compound, case, method, remark, "log10 of the net rate per site in s⁻¹ at 150 °C, ignoring competing reactions", "log10 of the net rate per site in s⁻¹ at 250 °C, ignoring competing reactions", "log10 of the net rate per site in s⁻¹ at 350 °C, ignoring competing reactions", "log10 of the net rate per site in s⁻¹ at 450 °C, ignoring competing reactions"
amorphous Al2O3 with 7.2 OH per nm², "reaction SiMe2(tBu)(NMe2) → SiMe2(tBu)* + NMe2* (SiMe2(tBu)(NMe2) = (tert-butyl)(dimethylamino)dimethylsilane), 1.11 nm² cell, gas at 10 Pa", transition-state theory on rev-vdW-DF2//r²SCAN+rVV10, this method missed its lab check on sticking probabilities; a lower path may exist; one patch of a glass that a learned potential made; other bonds change too; the slab has a lower form; with estimated vibrations, -19.0, -16.2, -14.2, -13.0